{"formula": "bare, unpassivated (110) RuAl", "case": "surface Ru atom (bonded to 6 Al and 4 Ru, and to Ga of the adsorbate; level with the adsorbate-free surface's top heavy atom; one of 2 alike) beside reacted GaEt3 (split into C2H5Ga (on Al and Ru) and 2 × C2H5 (on Ru)), areal coverage of 1.00 per square nanometer", "xc": "RPBE ΔSCF on r2SCAN+rVV10 geometries", "remark": "its lab check passed, but had no case like this; other products may be lower", "core-level Ru 3d5/2 binding-energy shift (relative to the substrate's own line) [eV]": 0.00}